1. Mo3Al (Pm-3n), Ta on Al's site: RPBE on r²SCAN geometries (remark: not checked against measurements) heat of solution of tantalum (references: bulk Ta and bulk Al) 1.29 eV
2. extra Ti atom in OSG (SiCOH) with a methyl group on every Si, charge 0 e, most stable site in each amorphous cell, cell-averaged: HSE06 on r²SCAN geometries (remark: not checked against measurements; the glass is a bond-switching model) solution energy relative to a free titanium atom -2.32 eV
3. TiSi$_2$O$_6$ glass, one H2O molecule, site of lowest insertion energy in one supercell, nearest atom of the unperturbed glass 2.14 Å from its center, tightest contact O–Ti 2.24 Å: PBE0-D3(BJ) on r²SCAN+rVV10 geometries (remark: not checked against measurements; a learned potential made the glass; bonds of the glass change) incorporation energy E$_{inc}$ (free-gas reference, negative means bound) -0.65 eV
4. Ni interstitial in a-Hf$_2$Si$_2$O$_5$N$_2$, charge 0 e, most stable site in each amorphous cell, cell-averaged: r2SCAN (remark: not checked against measurements; a learned potential made the glass) solution energy relative to bulk Ni 1.22 eV, solution energy relative to a free nickel atom -3.37 eV
5. Ta2N (P-31m), interstitial He, most stable site, He taken from He gas: RPBE on rescaled r²SCAN geometries (remark: not checked against measurements) E$_{sol}$ (no ZPE) 4.90 eV, ZPE-corrected solution energy (ZPE from r2SCAN) 5.00 eV
6. Ag interstitial in a-Zr$_2$Al$_2$O$_7$, q = +2, midgap Fermi level, mean over the most stable site in each supercell: PBEsol on r²SCAN geometries (remark: not checked against measurements; a learned potential made the glass) solution energy relative to bulk Ag 3.16 eV, solution energy relative to a free silver atom 0.08 eV
7. interstitial Ir atom in Si-rich hydrogenated amorphous silicon nitride (a-SiN:H) containing 13 at.% H, q = +3, midgap Fermi level, mean over the most stable site in each supercell: HSE06 on r²SCAN geometries (remark: not checked against measurements; the glass is a bond-switching model) solution energy relative to a free iridium atom -3.15 eV
8. tetragonal Al$_3$Ru$_2$ (I4/mmm, #139), niobium atom occupying a ruthenium lattice site, chemical potentials bounded by the elemental phases or spontaneous vacancy formation, competing compounds not considered: PBEsol on r²SCAN geometries (remark: not checked against measurements) solution energy of Nb under Ru-rich conditions, relative to bulk Nb 1.66 eV, solution energy of Nb under Al-rich conditions, relative to bulk Nb -0.01 eV
9. Zr interstitial in a-Ru$_{50}$Zr$_{50}$, starting positions at the largest voids, after relaxation, mean over sites: RPBE on r²SCAN geometries (remark: not checked against measurements; a learned potential made the glass) solution energy relative to bulk Zr 0.02 eV
10. an extra Mo atom in amorphous ZrSiO4, charge +3, Fermi level at mid-gap, mean over cells' lowest sites: r2SCAN (remark: not checked against measurements; a learned potential made the glass) solution energy relative to bulk Mo 1.29 eV, solution energy relative to a free molybdenum atom -4.32 eV
11. TiSi (Pnma), Nb on Si's site: PBEsol on r²SCAN geometries (remark: not checked against measurements) heat of solution of niobium (references: bulk Nb and bulk Si) 3.40 eV
12. orthorhombic TiSi$_2$ (Cmcm, #63), nitrogen interstitial, energetically preferred site, N with 3 Si and 2 Ti neighbors, NH$_3$ as the N source, H$_2$ released: r2SCAN (remark: not checked against measurements) E$_{sol}$ (no ZPE) 2.11 eV, solution energy E$_{sol}$ including zero-point energy 1.70 eV
13. trigonal Nb$_2$N (P-31m, #162), gold interstitial: optB86b-vdW on r²SCAN geometries (remark: not checked against measurements; a lower, disordered structure isn't counted) solution energy of Au relative to bulk Au 6.44 eV
14. interstitial Co atom in Si-rich hydrogenated amorphous silicon nitride (a-SiN:H) containing 13 at.% H, charge 0 e, most stable site in each amorphous cell, cell-averaged: r²SCAN+rVV10 on r²SCAN geometries (remark: not checked against measurements; the glass is a bond-switching model; the glass settled further in some cells) solution energy relative to bulk Co 1.16 eV, solution energy relative to a free cobalt atom -3.73 eV
15. trigonal Al$_3$Ni$_2$ (P-3m1, #164), scandium atom occupying an aluminum lattice site, most stable of the symmetry-inequivalent sites: RPBE on r²SCAN geometries (remark: not checked against measurements) heat of solution of scandium (references: bulk Sc and bulk Al) 0.66 eV
16. cubic AlRu (Pm-3m, #221), chromium atom occupying a ruthenium lattice site, chemical potentials bounded by the elemental phases or spontaneous vacancy formation, competing compounds not considered: PBEsol on r²SCAN geometries (remark: not checked against measurements) solution energy of Cr under Ru-rich conditions, relative to bulk Cr 1.12 eV, solution energy of Cr under Al-rich conditions, relative to bulk Cr -0.14 eV